## Pt3Co7 (space group Amm2)
MACE-MPA-0 (machine-learned potential) results
GH: 108.0 GPa
VRH Young's modulus: 279.3 GPa
isotropic Poisson ratio (VRH): 0.293
longitudinal wave speed cL in a polycrystal: 5.288 km/s
polycrystalline transverse sound velocity: 2.860 km/s
Debye temperature from elastic constants: 408.9 K

## Zr3Ni4Zn2 (space group C2/m)
MACE-MPA-0 (machine-learned potential) results
GH: 31.66 GPa
VRH Young's modulus: 87.15 GPa
isotropic Poisson ratio (VRH): 0.376
longitudinal wave speed cL in a polycrystal: 4.583 km/s
polycrystalline transverse sound velocity: 2.042 km/s
Debye temperature from elastic constants: 274.9 K

## Al2Cu3 (space group R-3m)
PET-OMat-S (machine-learned potential) results
GH: 45.58 GPa
VRH Young's modulus: 120.8 GPa
C11: 161.4 GPa
C12: 86.01 GPa
C13: 83.42 GPa
C33: 212.0 GPa
lab value: Al2Cu3 (δ): Young's modulus = 174.4 GPa (nanoindentation)

## RbBeP (space group P63/mmc)
PET-OMAD-S (machine-learned potential) results
GH: 35.19 GPa
VRH Young's modulus: 82.61 GPa
C11: 120.3 GPa
C12: 17.36 GPa
C13: 9.72 GPa
C33: 76.22 GPa

## HfZrSbAs (space group P3m1)
PET-OMat-S (machine-learned potential) results
GH: 57.05 GPa
VRH Young's modulus: 145.8 GPa
frequency of the highest optical mode at Γ in the computed cell: 255.6 cm^-1
relative energy E_rel (reference: P-6m2 ordering): 0.472 meV per atom
isotropic Poisson ratio (VRH): 0.278
longitudinal wave speed cL in a polycrystal: 4.621 km/s

## NiMoF6 (space group R-3)
r²SCAN results
GH: 29.48 GPa
VRH Young's modulus: 69.22 GPa
C11: 62.27 GPa
C12: 0.15 GPa
C13: 32.83 GPa

## HZO (HfZrO4) (space group Cmmm)
SevenNet-0 (machine-learned potential) results
GH: 86.34 GPa
VRH Young's modulus: 224.8 GPa
isotropic Poisson ratio (VRH): 0.302
longitudinal wave speed cL in a polycrystal: 6.553 km/s
polycrystalline transverse sound velocity: 3.490 km/s
Debye temperature from elastic constants: 493.4 K

## Cr3Al (space group Pm-3n)
SevenNet-0 (machine-learned potential) results
GH: 60.86 GPa
VRH Young's modulus: 164.5 GPa
C11: 299.4 GPa
C12: 127.8 GPa
C44: 48.23 GPa
isotropic Poisson ratio (VRH): 0.352

## D03 trimanganese silicide
MACE-MPA-0 (machine-learned potential) results
GH: 86.93 GPa
VRH Young's modulus: 220.9 GPa
C11: 228.9 GPa
C12: 126.5 GPa
C44: 123.9 GPa
isotropic Poisson ratio (VRH): 0.271

## HfWMn4 (space group F-43m)
SevenNet-l3i5 (machine-learned potential) results
GH: 31.49 GPa
VRH Young's modulus: 90.33 GPa
C11: 276.8 GPa
C12: 204.5 GPa
C44: 28.73 GPa
isotropic Poisson ratio (VRH): 0.434

## CdMg3S3Se (space group Amm2)
PET-MAD-S 1.6 (machine-learned potential) results
GH: 18.95 GPa
VRH Young's modulus: 51.07 GPa
isotropic Poisson ratio (VRH): 0.348
longitudinal wave speed cL in a polycrystal: 5.122 km/s
polycrystalline transverse sound velocity: 2.474 km/s
Debye temperature from elastic constants: 286.4 K

## Nb2CrRh (space group P4/mmm)
PET-OMat-S (machine-learned potential) results
GH: 51.62 GPa
VRH Young's modulus: 142.9 GPa
C11: 279.9 GPa
C12: 163.3 GPa
C13: 174.2 GPa
C33: 271.1 GPa

## Au7Co (space group Fm-3m)
HSE03 results
remark: not the ground state; doubtful
GH: 29.73 GPa
VRH Young's modulus: 83.45 GPa
isotropic Poisson ratio (VRH): 0.403
longitudinal wave speed cL in a polycrystal: 3.248 km/s
polycrystalline transverse sound velocity: 1.307 km/s
Debye temperature from elastic constants: 170.9 K

## Nb8Au (space group I4/mmm)
GFN1-xTB (tight binding) results
GH: 37.06 GPa
VRH Young's modulus: 100.1 GPa
C11: 131.9 GPa
C12: 99.19 GPa
C13: 99.02 GPa
C33: 147.8 GPa

## Rb2SeCl4Br2 (space group I4/mmm)
PET-OMat-S+D3(BJ) (machine-learned potential) results
GH: 8.04 GPa
VRH Young's modulus: 20.27 GPa
C11: 25.18 GPa
C12: 6.63 GPa
C13: 10.74 GPa
C33: 20.54 GPa

## SnV2O6 (space group C2/c)
PET-OMat-S (machine-learned potential) results
GH: 37.47 GPa
VRH Young's modulus: 98.66 GPa
isotropic Poisson ratio (VRH): 0.317
longitudinal wave speed cL in a polycrystal: 5.319 km/s
polycrystalline transverse sound velocity: 2.756 km/s
Debye temperature from elastic constants: 403.0 K